W$_{2}$HfO$_{8}$ in C2/c, no. 15 (gap: HSE06, wavelength: 193, period: 100, width: 30, height: 150) was studied in an index that was given by hand (remark: with an index that was given by hand), where its wire-grid PER at 193 nm equals 58.0 dB, its wire grid polarizer transmission (193 nm) equals 28 %, its film refractive index at 193 nm equals 2.20 and its extinction coefficient κ of the film at a wavelength of 193 nm equals 1.16.

AgI in F-43m was studied in Meep, on r2SCAN with the gap of HSE06, where its wire-grid PER at 193 nm equals 37.9 dB and its wire grid polarizer transmission (193 nm) equals 21 %.

Within Meep, on r2SCAN+rVV10 with the gap of HSE06, Bi2SiO5 in Cmc21 is found to have a wire-grid PER at 193 nm of 38.2 dB and a wire grid polarizer transmission (193 nm) of 20 %.

Within Meep, on r2SCAN with the gap of HSE06, CaPd3Ti4O12 in Im-3 is found to have a wire-grid PER at 193 nm of 30.5 dB and a wire grid polarizer transmission (193 nm) of 26 %.